When Ag at the Rh(111)/α-Al2O3(0001) coincidence interface with Al-terminated α-Al2O3 (most favorable segregation site, 1 solute per 0.75 nm², supercell with 3:1 surface cells, rotation angle 30°, in-plane strains in Al2O3 of -2.2% and -2.2%) is calculated with r²SCAN (remark: an idealized interface, with no sites tried inside the Al2O3; the host has moments that may be an artifact), the shortest Ag-O distance from the solute is 2.44 Å, the shortest Ag-Al distance from the solute is 2.55 Å, the shortest Ag-Rh distance from the solute is 2.67 Å and the Voronoi volume of the Ag solute is 14.4 Å³.